DFT results

Formula	Symmetry	System	Theory	Computed gap between the highest occupied and lowest unoccupied levels [eV]
HgZn2Se3	#156	In-on-Zn substitution (In_Zn) (site 4 of 4), 1 in 12	r²SCAN-L	0.000
CdZn3Se2Te2	Amm2	Bi substituting for Te (next to 2 Cd and 2 Zn), 1 in 8	r²SCAN+D3(BJ)	0.167